According to r2SCAN meta-GGA, Sr2In [Pnma] (remark: metallic, and in good metals electrons carry most of the heat) has a K/G of 1.92, a longitudinal sound velocity vL of 3.04 km/s, a transverse wave speed cT of 1.68 km/s, a Debye velocity of 1.88 km/s, a θ_Debye of 164 K and a minimum lattice thermal conductivity κ_min of 0.31 W/(m K).

At the r²SCAN+rVV10 level, BaPdAl [P4/nmm] (remark: metallic, and in good metals electrons carry most of the heat) shows a K/G of 1.68, a longitudinal sound velocity vL of 2.47 km/s, a transverse wave speed cT of 1.42 km/s, a Debye velocity of 1.58 km/s, a θ_Debye of 156 K and a minimum lattice thermal conductivity κ_min of 0.33 W/(m K).

At the r²SCAN+rVV10 level, monoclinic KPrS4Si [P21] shows a K/G of 1.70, a longitudinal sound velocity vL of 3.87 km/s, a transverse wave speed cT of 2.22 km/s, a Debye velocity of 2.47 km/s, a θ_Debye of 251 K and a minimum lattice thermal conductivity κ_min of 0.54 W/(m K).

According to r2SCAN meta-GGA, Au4InSn2Bi [I4/mmm] (remark: metallic, and in good metals electrons carry most of the heat) has a K/G of 6.92, a longitudinal sound velocity vL of 2.82 km/s, a transverse wave speed cT of 0.98 km/s, a Debye velocity of 1.12 km/s, a θ_Debye of 116 K and a minimum lattice thermal conductivity κ_min of 0.32 W/(m K).

At the r2SCAN meta-GGA level, trigonal InO6TeY [P312] shows a K/G of 2.14, a longitudinal sound velocity vL of 6.36 km/s, a transverse wave speed cT of 3.41 km/s, a Debye velocity of 3.81 km/s, a θ_Debye of 480 K and a minimum lattice thermal conductivity κ_min of 1.3 W/(m K).

According to r2SCAN meta-GGA, tetragonal NiP2SrW [I-4m2] (remark: metallic, and in good metals electrons carry most of the heat) has a K/G of 2.21, a longitudinal sound velocity vL of 4.53 km/s, a transverse wave speed cT of 2.41 km/s, a Debye velocity of 2.69 km/s, a θ_Debye of 302 K and a minimum lattice thermal conductivity κ_min of 0.74 W/(m K).

According to r2SCAN meta-GGA, tetragonal Cu8Ni4Y [I4/mmm] (remark: metallic, and in good metals electrons carry most of the heat) has a K/G of 2.64, a longitudinal sound velocity vL of 5.25 km/s, a transverse wave speed cT of 2.63 km/s, a Debye velocity of 2.95 km/s, a θ_Debye of 380 K and a minimum lattice thermal conductivity κ_min of 1.1 W/(m K).

At the r2SCAN meta-GGA level, tetragonal Au2Ca5In [I4/mcm] (remark: metallic, and in good metals electrons carry most of the heat) shows a K/G of 2.19, a longitudinal sound velocity vL of 3.46 km/s, a transverse wave speed cT of 1.84 km/s, a Debye velocity of 2.06 km/s, a θ_Debye of 199 K and a minimum lattice thermal conductivity κ_min of 0.42 W/(m K).

At the r2SCAN meta-GGA level, double perovskite Ba2CaO6W [Fm-3m] shows a K/G of 1.76, a longitudinal sound velocity vL of 5.74 km/s, a transverse wave speed cT of 3.26 km/s, a Debye velocity of 3.63 km/s, a θ_Debye of 439 K and a minimum lattice thermal conductivity κ_min of 1.1 W/(m K).

According to r²SCAN+U+rVV10, O1-NiO2 has a K/G of 1.56, a longitudinal sound velocity vL of 5.47 km/s, a transverse wave speed cT of 3.22 km/s, a Debye velocity of 3.56 km/s, a θ_Debye of 499 K and a minimum lattice thermal conductivity κ_min of 1.5 W/(m K).

According to r2SCAN meta-GGA, tetragonal CrMg2Rh9 [P4/mmm] (remark: metallic, and in good metals electrons carry most of the heat) has a K/G of 2.20, a longitudinal sound velocity vL of 5.74 km/s, a transverse wave speed cT of 3.05 km/s, a Debye velocity of 3.41 km/s, a θ_Debye of 422 K and a minimum lattice thermal conductivity κ_min of 1.1 W/(m K).

According to r2SCAN meta-GGA, tetragonal Cr2NiV3 [P4/mmm] (remark: metallic, and in good metals electrons carry most of the heat) has a K/G of 2.13, a longitudinal sound velocity vL of 5.89 km/s, a transverse wave speed cT of 3.16 km/s, a Debye velocity of 3.53 km/s, a θ_Debye of 453 K and a minimum lattice thermal conductivity κ_min of 1.3 W/(m K).